Computed values

At the r2SCAN on HSE06 geometries level, Sc on a lattice site in C (Fd-3m) (charge 0, spin 1/2, about Cs symmetry, nucleus: C with 4 C at 1.46 to 1.56 Å, 1.46 Å from the atom with the most spin, mean of 2 alike) (remark: in a test radical the isotropic part was over 25% off the all-electron value) shows an A<sub>iso</sub>(¹³C) of -5.16 MHz and an anisotropic ¹³C HFC A<sub>aniso</sub> (A∥ = A<sub>iso</sub> + 2A_aniso) of 1.07 MHz. According to r2SCAN on HSE06 geometries, a Pd substitutional on Si in 4H-SiC (P6<sub>3</sub>mc) (4H polytype, charge 0, spin 1, on the hexagonal site of Si, about Cs symmetry, nucleus: C with 4 Si at 1.88 to 1.89 Å, 4.76 Å from the atom with the most spin, mean of 3 alike) (remark: the ground state is unsure; in a test radical the isotropic part was over 25% off the all-electron value) has an A<sub>iso</sub>(¹³C) of 8.39 MHz and an anisotropic ¹³C HFC A<sub>aniso</sub> (A∥ = A<sub>iso</sub> + 2A_aniso) of 1.53 MHz.